[r2SCAN+U+rVV10] NaTl3MnCl6 (space group R-3c): quadrupole coupling size (Cl) = 8.18 MHz, highest NQR line (Cl) = 4.09 MHz
[r2SCAN] MnNiIrAl (space group F-43m): absorption of a small sphere in water (400 to 700 nm) = 18 μm²/μm³, absorption of a small sphere in water (700 to 1350 nm) = 6.4 μm²/μm³
[r2SCAN] CeY2Pb7 (space group Cmmm): states at Fermi level with spin-orbit coupling = 0.52 per eV per atom
[r2SCAN] Y2ScAl2 (space group Immm): site moments (Y) = 0.16 μB, site moments (Sc) = 0.16 μB, site moments (Al) = -0.05 μB
[r2SCAN] Ta4VRu5 (space group P4/mmm): mean Bader charge (Ta) = 1.17 e, mean Bader charge (V) = 1.15 e, mean Bader charge (Ru) = -1.16 e
[r2SCAN shifted to the HSE06 gap] Nb₂AcRb₃O₈ (space group P3̄m1, trigonal): refractive index at 589 nm (across c) = 1.77, refractive index at 589 nm (along c) = 1.83
[r2SCAN+rVV10] Rb2SnBi (space group Pbcm): states at the Fermi level = 0.20 per eV per atom
[r2SCAN+U] ScNiAgF₆ (space group P3̄1c, trigonal): gap slope with pressure = -46.4 meV/GPa, calculated gap slope with log volume = 2.06 eV, calculated least direct gap slope with log volume = 1.94 eV, log moment slope with log volume = 0.00, hydrostatic bulk modulus = 44.4 GPa
[r2SCAN] SnZrS₂ (space group P6₃/mmc, hexagonal): field gradient Vzz (Zr) = -4.88 ×10²¹ V/m², field gradient's asymmetry (Zr) = 0.00, quadrupole coupling size (Zr) = 20.8 MHz, highest NQR line (Zr) = 6.23 MHz, field gradient Vzz (Sn) = 12.6 ×10²¹ V/m², field gradient's asymmetry (Sn) = 0.00
[r2SCAN] IrZr₂Si (space group P2₁/m, monoclinic): interband ε2 (3 eV) = 12, interband ε2 (5 eV) = 10
[r2SCAN] CuLi₂As (space group P6₃/mmc, hexagonal): colour CIELAB (L*) = 64, colour CIELAB (a*) = 1, colour CIELAB (b*) = -6, colour CIELAB (C*) = 6
[r2SCAN] CaSn₃O₁₃P₃ (space group P2₁/m, monoclinic): electrons per atom (filled shells, O 2p) = 4.9, band centre from the Fermi level (filled shells, O 2p) = -5.79 eV
[HSE06] SbPO₄ (space group P2₁/m, monoclinic): calculated least direct gap = 5.83 eV, calculated band gap with spin-orbit coupling = 5.42 eV, calculated least direct gap with spin-orbit coupling = 5.76 eV
[r2SCAN+rVV10 shifted to the HSE06 gap] CuAgBaSe₂ (space group Cmme, orthorhombic): refractive index at 589 nm (along a) = 2.83, refractive index at 589 nm (along b) = 3.28, refractive index at 589 nm (along c) = 2.85
[r2SCAN] Pa₃ThO₈ (space group R3̄m, rhombohedral): site moments (Th) = 0.03 μB
[r2SCAN] Al₂Zn₂Sc₃ (space group C2/m, monoclinic): field gradient Vzz (Zn) = -1.59 ×10²¹ V/m², field gradient's asymmetry (Zn) = 0.52, quadrupole coupling size (Zn) = 4.69 MHz, highest NQR line (Zn) = 1.34 MHz, field gradient Vzz (Al) = -0.98 ×10²¹ V/m², field gradient's asymmetry (Al) = 0.50
[r2SCAN] TiUNa₂O₆ (space group R3, rhombohedral): elastic constant (C11) = 188 GPa, elastic constant (C12) = 125 GPa, elastic constant (C13) = 28.0 GPa, elastic constant (C33) = 81.9 GPa, elastic constant (C44) = 19.6 GPa, elastic constant (C14) = 5.7 GPa
[r2SCAN] Ni₂MnLa (space group R3̄m, rhombohedral): mean Bader charge (La) = 1.38 e, mean Bader charge (Mn) = 0.30 e, mean Bader charge (Ni) = -0.84 e
[r2SCAN] ordered HfGe₀.₅Si₀.₅ (space group P2₁/m, monoclinic): states at the Fermi level = 0.18 per eV per atom
[r2SCAN] FeCrB (space group Pnma, orthorhombic): nearest neighbours (Fe–B) = 2.06 Å, nearest neighbours (Cr–B) = 2.20 Å
[r2SCAN+U] Li2GaVO4 (space group P-1): energy of formation = -2.35 eV/atom
[r2SCAN] Pt₂TiMgSr (space group I4̄m2, tetragonal): states at the Fermi level per eV per atom of its element (Sr 4d) = 0.48, states at the Fermi level per eV per atom of its element (Ti 3d) = 1.85, states at the Fermi level per eV per atom of its element (Pt 5d) = 0.18
[r2SCAN] Ga₂Pt₈Sb (space group C2/m, monoclinic): absorption of a small sphere in water (400 to 700 nm) = 16 μm²/μm³, absorption of a small sphere in water (700 to 1350 nm) = 4.8 μm²/μm³
[r2SCAN] NiLa₂Si₃ (space group P6/mmm, hexagonal): mean Bader charge (La) = 1.48 e, mean Bader charge (Ni) = -0.77 e, mean Bader charge (Si) = -0.73 e
[r2SCAN] Li₄NI (space group Pbcm, orthorhombic): hole mass (along c) = 2.3 m_e, hole mass (along b) = 3.0 m_e, hole mass (along a) = 44 m_e
[r2SCAN+rVV10] Fr2LiTlCl6 (space group Fm-3m): nearest neighbours (Li–Cl) = 2.60 Å, nearest neighbours (Tl–Cl) = 2.60 Å, nearest neighbours (Fr–Cl) = 3.68 Å
[r2SCAN] PaGaTl₂F₈ (space group I4̄m2, tetragonal): calculated band gap = 3.31 eV
[r2SCAN] PtSc₂S (space group Cmcm, orthorhombic) (remark: metallic, and in good metals electrons carry most of the heat): bulk over shear modulus = 2.26, longitudinal sound speed = 5.07 km/s, transverse sound speed = 2.67 km/s, mean sound speed = 2.99 km/s, Debye temperature = 336 K, minimum lattice thermal conductivity = 0.83 W/(m K)
[r2SCAN] AlGaSr₂S₅ (space group Cmc2₁, orthorhombic): electron density of states mass = 0.72 m_e, effective density of conduction states at 300 K = 1.5e+19 per cm³, distance to the next conduction band = 0.21 eV, hole mass = 1.1 m_e, hole density of states mass = 1.6 m_e, effective density of valence states at 300 K = 4.9e+19 per cm³
[r2SCAN+rVV10] PtFeSe₄ (space group C2/m, monoclinic): volume = 20.2 Å³/atom
[r2SCAN+rVV10] C₁₂H₁₆Cl₄CuN₂ (space group C2/c, monoclinic): energy above hull = 139 meV/atom, cohesive energy = 4.50 eV/atom, density = 1.69 g/cm³
[r2SCAN] Rh₂Ca₃H₁₂ (space group P3̄m1, trigonal): electron mass (in the ab plane) = 0.68 m_e, electron mass (along c) = 1.3 m_e